First-principles data

| Compound | Symmetry | Theory | ΔEf [eV per atom] |
|---|---|---|---|
| orthorhombic ordered Hg₀.₅Zn₀.₅Se | Pna2₁ | DFT (r2SCAN) | -0.54 |
| rhombohedral molybdenum triboride (MoB₃) | R3̄m | DFT (r2SCAN) | -0.34 |
| hexagonal La₃AlCrTe₇ | P6₃ | DFT (r2SCAN) | -1.36 |
| tetragonal ordered AlAs₀.₅P₀.₅ | I4̄2d | HSE06+D3 | -0.61 |
| Mg2Zr2(TeO6)(BO3)2 | R3 | DFT (r2SCAN) | -2.72 |
| AgSn2P3 | Cmc21 | HSE06+D3 | 0.02 |
| hexagonal Hf₅Si₃B | P6₃/mcm | DFT (r2SCAN) | -0.81 |
| tetragonal Li₃Mn₅Ni₅Ge₅ | I4̄m2 | DFT (r2SCAN) | -0.32 |